When CrMnPt14 (space group P4/mmm) is calculated with DFT-r2SCAN, the average Bader volume per Cr atom is 9.3 Å^3, the average Bader volume per Mn atom is 9.4 Å^3 and the average Bader volume per Pt atom is 15.9 Å^3. We ran r2SCAN+rVV10 on Ca2EuSbBr3 (space group P4/mmm, no. 123) and found that its maximum spin moment within an atomic sphere is 6.88 μ_B.